Calculated properties

compound, symmetry, theory, result
monoclinic Sc2TiSnO6, P2_1/m, r2SCAN+rVV10, mass density 4.34 g cm⁻³; E_hull (compound itself excluded from the hull) 73 meV/atom; cohesive energy of the solid 6.58 eV atom⁻¹
triclinic Li4Pb3Ni3Nb2O16, P1, r2SCAN+U, mass density 6.21 g cm⁻³; E_hull (compound itself excluded from the hull) 68 meV/atom